Computed values

HISS run on Ag2 Ca1 In1 [No. 225], on the lattice of YAg2In finished: calculated energy gap = 0.00 eV
HSEsol run on Ba1 Cd1 In1 Pt2 [No. 22] finished: calculated energy gap = 0.00 eV
optB88-vdW run on Hf1 O2 [No. 205] finished: calculated energy gap = 4.00 eV [measured: Hf1 O2 (monoclinic, P21/c): band gap = 6.0 eV (approximate)]
HSE run on Cd1 Pb2 Se2 Te1 [No. 8] finished: calculated energy gap = 0.77 eV
PBE0 run on Cd2 O1 Se1 [No. 122] finished: calculated energy gap = 1.48 eV
HSE run on In4P2NSb [P3m1] finished: calculated energy gap = 0.00 eV
WC run on ReFe2Ni [P4/mmm], at 2.5 GPa (remark: doubtful: it relaxed to a cell whose proportions differ from the given one's by over 8%) finished: calculated energy gap = 0.00 eV
HSE run on Al3 In2 N5 [No. 166], at 7.5 GPa finished: calculated energy gap = 3.80 eV
MS1 run on Al1 Mo2 N4 Zr1 [No. 156], on the lattice of WMo2AlN4 finished: calculated energy gap = 0.00 eV
HSE run on S4 Te2 Ti3 [No. 164] finished: calculated energy gap = 0.00 eV
RS-DDH run on Cl1 I1 Tl2 [No. 38], -1% biaxial strain in the (001) plane finished: calculated energy gap = 2.51 eV
QSGW run on C1 N4 Zr2 [No. 164] finished: calculated energy gap = 3.48 eV
HSE run on Rb3TeF [Pm-3m] finished: calculated energy gap = 2.97 eV
HISS run on Cu2 N1 Sr4 [No. 139] finished: calculated energy gap = 0.00 eV
LDA run on Al1 Ge1 Pd5 [No. 123], on the lattice of Pd5SnGe finished: calculated energy gap = 0.00 eV
HSE12s run on InAlSb2 [P3m1], +4.5% biaxial strain in the (11-20) plane finished: calculated energy gap = 0.19 eV
LDA run on As2 Ba1 Co1 Rh1 [No. 119] finished: calculated energy gap = 0.00 eV
HSE run on Cu1 Ir3 [No. 166], on the lattice of Ir3Pt finished: calculated energy gap = 0.00 eV
LDA+U run on Hg1 S1 Se1 Zn1 [No. 160], -1.5% biaxial strain in the (0001) plane, other dimensions held finished: calculated energy gap = 0.00 eV
DD-r2SCANH run on Li4 Pb1 Sb2 [No. 166] finished: calculated energy gap = 1.06 eV
r2SCANh run on Cu2 Se2 Si1 Te2 Zn1 [No. 42] finished: calculated energy gap = 0.90 eV
HSE12+SOC run on B2 Nb4 S1 Sn1 [No. 187] finished: calculated energy gap = 0.00 eV
vdW-DF-cx run on Al1 As1 O4 [No. 65] finished: calculated energy gap = 1.38 eV
HSE run on NbTa2MoB4 [Amm2] finished: calculated energy gap = 0.00 eV